Calculated properties

K3Ac3HfS8 (space group R-3m); r2SCAN+rVV10; Vzz(K) -1.37 ×10²¹ V/m²; (Vxx − Vyy)/Vzz at the K site 0.58; magnitude of CQ(K) 1.99 MHz; highest zero-field quadrupole resonance frequency of the K nuclei 1.05 MHz; Vzz(Ac) 24.4 ×10²¹ V/m²; (Vxx − Vyy)/Vzz at the Ac site 0.30
YCo2Al3 (space group Cmcm); r²SCAN; Vzz(Y) -7.03 ×10²¹ V/m²; (Vxx − Vyy)/Vzz at the Y site 0.10; Vzz(Co) -3.65 ×10²¹ V/m²; (Vxx − Vyy)/Vzz at the Co site 0.63; magnitude of CQ(Co) 37.1 MHz; highest zero-field quadrupole resonance frequency of the Co nuclei 7.61 MHz
rhombohedral ZnAlAsS (space group R3m); r²SCAN; Vzz(S) -0.26 ×10²¹ V/m²; (Vxx − Vyy)/Vzz at the S site 0.00; magnitude of CQ(S) 0.434 MHz; highest zero-field quadrupole resonance frequency of the S nuclei 0.217 MHz
tetragonal La₂MgCBi (space group P4/mmm); r2SCAN+rVV10; Vzz(La) -32.2 ×10²¹ V/m²; (Vxx − Vyy)/Vzz at the La site 0.00; magnitude of CQ(La) 161 MHz; highest zero-field quadrupole resonance frequency of the La nuclei 34.4 MHz; Vzz(Mg) -4.85 ×10²¹ V/m²; (Vxx − Vyy)/Vzz at the Mg site 0.00
orthorhombic CuAgZn (space group Imm2); r²SCAN; Vzz(Cu) -0.13 ×10²¹ V/m²; (Vxx − Vyy)/Vzz at the Cu site 0.65; magnitude of CQ(Cu) 0.698 MHz; highest zero-field quadrupole resonance frequency of the Cu nuclei 0.372 MHz; Vzz(Ag) -1.59 ×10²¹ V/m²; (Vxx − Vyy)/Vzz at the Ag site 0.25
tetragonal La₂Ni₄AlSn₃ (space group P-4m2); r²SCAN; Vzz(La) 4.23 ×10²¹ V/m²; (Vxx − Vyy)/Vzz at the La site 0.48; magnitude of CQ(La) 21.1 MHz; highest zero-field quadrupole resonance frequency of the La nuclei 4.41 MHz; Vzz(Al) -1.26 ×10²¹ V/m²; (Vxx − Vyy)/Vzz at the Al site 0.00
orthorhombic LaRh₃Sb (space group Imma); r²SCAN; Vzz(La) -6.31 ×10²¹ V/m²; (Vxx − Vyy)/Vzz at the La site 0.18; magnitude of CQ(La) 31.4 MHz; highest zero-field quadrupole resonance frequency of the La nuclei 6.71 MHz; Vzz(Sb) 16.8 ×10²¹ V/m²; (Vxx − Vyy)/Vzz at the Sb site 0.06
Ca2Pd3As (space group R-3m); r²SCAN; Vzz(Ca) -1.00 ×10²¹ V/m²; (Vxx − Vyy)/Vzz at the Ca site 0.00; magnitude of CQ(Ca) 0.990 MHz; highest zero-field quadrupole resonance frequency of the Ca nuclei 0.212 MHz; Vzz(As) 7.81 ×10²¹ V/m²; (Vxx − Vyy)/Vzz at the As site 0.00